r2SCAN predicts that BaLaPd2 (#11) has a bare Drude plasma energy of 3.67 eV, a smallest principal value of unscreened ħω_p of 3.14 eV, an energy of the lowest plasmon mode of 9.54 eV, an αs (opaque sample) of 50 %, a T_lum (film thickness 10 nm) of 34 % and a width of the hyperbolic region of 0.00 eV.

r2SCAN gives La2Sc2O5 (#74) a ρ of 5.68 g/cm³.

r2SCAN predicts that Sr3Y2O6 (I4/mmm) has a hole effective mass in the ab plane of 0.99 m_e.

r2SCAN+rVV10 predicts that CaCe2I6 (C2/m) has an average Bader volume per Ca atom of 14.4 Å³, an average Bader volume per Ce atom of 25.6 Å³ and an average Bader volume per I atom of 49.4 Å³.

r2SCAN gives Nb4CoGe (#124) an electric field gradient (EFG) Vzz at niobium nuclei of 4.24 ×10²¹ V/m², a η of the EFG at Nb of 0.47, a Nb NQCC (absolute value) of 32.8 MHz, a highest ν_NQR(Nb) of 5.37 MHz, an electric field gradient (EFG) Vzz at cobalt nuclei of 4.58 ×10²¹ V/m² and a η of the EFG at Co of 0.00.

r2SCAN gives Nb3Rh (#225) a N(EF) of 0.59 per eV per atom.

r2SCAN predicts that Ni3Pd2AuSe8 (#160) has a N(EF) of 0.43 per eV per atom.

r2SCAN predicts that TaNb5Mo6 (#71) has a plasma frequency ωp of 7.74 eV, a root-mean-square Fermi velocity of 8.28 ×10⁵ m/s, a figure of merit ρ0λ of 7.12 ×10⁻¹⁶ Ω m², a minimum plasma energy ħω_p of 7.27 eV, an ωp,max of 8.17 eV and a ρ0λ along the best axis of 6.42 ×10⁻¹⁶ Ω m².

r2SCAN predicts that Ca2PdZn2 (#15) has an interband ε2 at 3 eV of 5.6 and an interband ε2 at 5 eV of 4.1.

HSE06 predicts that Sr2EuUO6 (#14) has a calculated band gap of 1.6 eV.

r2SCAN predicts that Ti2RhIrSb2 (Pm) has a 5s orbital population per Sb atom (occupied states) of 1.5, an occupied Sb 5s band centre relative to the VBM of -10.10 eV, a 5p orbital population per Sb atom (occupied states) of 3.6 and an occupied Sb 5p band centre relative to the VBM of -3.58 eV.

r2SCAN predicts that Ti13Sn3 (#38) has an average Ti Bader charge of 0.40 e and an average Sn Bader charge of -1.75 e.